Calculated properties

trigonal mercury zinc sulfide HgZnS$_2$ in P3m1, (11$\bar{2}$0) face, 4.0 Å slab; DFT-PBE; ionisation energy 6.11 eV
monoclinic potassium tungsten oxide K$_2$WO$_4$ in C2/m, V$_{\mathrm{O}}$ (q = 0) (site 1 of 3), 28 atoms per supercell; DFT-PBEsol; computed max. energy gap near E$_F$ 2.456 eV; computed gap between the highest occupied and lowest unoccupied levels 2.456 eV
rhombohedral intermetallic CoAl in R$\bar{3}$m; SevenNet-0 (machine-learned potential); atomic volume 11.6 Å^3/atom
SnGe in R-3m, (0001) surface, 21.2 Å film, hydrogen-capped; PET-OMat-S (machine-learned potential); surface energy γ relative to the bulk crystal and gas-phase H$_2$ 0.357 J/m^2
Hg2AsI in R3m; DFT (LDA) (remark: without LO-TO splitting); highest optical phonon frequency at Γ 198 1/cm
InGaBP3 in P3m1, (11-20) surface, 7.5 Å film; DFT (r2SCAN); computed band gap 1.10 eV
orthorhombic zirconium hafnium oxide ZrHfO$_4$ in Cmmm; B3LYP; computed band gap 5.71 eV
L12 Fe3Pt in Pm-3m, (111) surface, 6.5 Å film; DFT-PBEsol; vacuum work function 4.93 eV
cubic intermetallic CuIr$_3$ in Pm$\bar{3}$m; DFT-PBEsol; E$_f$ 0.23 eV/atom
pyrite-type NiAs$_2$, V$_{\mathrm{Ni}}$ (q = 0), 24 atoms per supercell; DFT-PBE; mean outward NN displacement Δr around the defect -0.033 Å; maximum atomic displacement in the host lattice 0.076 Å
orthorhombic Hf$_2$CSi in Pmc2$_1$; DFT-PBEsol; E$_f$ -0.45 eV/atom
rhombohedral AsP in R3m, (11$\bar{2}$0) face, 9.1 Å slab; DFT-PBEsol; mean nearest-neighbor separation 2.304 Å; slab thickness between the outermost nuclei 7.105 Å; smallest interatomic separation 2.238 Å